DFT results

With MS2, we obtain for InLiSe (P4/mmm) a density of states within about 0.2 eV of the Fermi energy of 0.352 states/eV per atom.